Formula  Symmetry  Case  Method  Remark  Surface energy per unit area [J/m²]
ScInAl2O6  R3  (01-12) surface  DFT-r2SCAN  may be polar  1.7
(210) tetragonal ZrNi4Sb2 surface  P42/mnm  non-spin-polarized  DFT (LDA)  -  1.2
(111) cubic Au3NbTe4 surface  P-43m  -  r2SCAN+rVV10  may be polar  0.6
TiGeF6  P213  (100) surface  DFT-r2SCAN  -  0.1
(001) monoclinic KMg2V4Si8O24 surface  C2/m  -  DFT-r2SCAN  -  0.0
(112) tetragonal AcNi2As2 surface  P4/nmm  non-spin-polarized  DFT-r2SCAN  -  0.9
Mo3Ni20B6  Fm-3m  (111) surface, no spin  DFT-r2SCAN  -  2.3
(001) monoclinic Ca3In4O9 surface  C2/m  -  r2SCAN+rVV10  -  1.4
(113) monoclinic LaBiSe3 surface  P21/m  -  r2SCAN+D4  -  0.5
(100) monoclinic Tl2ThTe3 surface  P21/m  -  r2SCAN+rVV10  -  0.2
(302) orthorhombic Zr4O5N2 surface  Amm2  -  DFT-r2SCAN  -  1.0
Sm2Pt3Ge5  Ibam  (010) surface  DFT-r2SCAN  -  1.1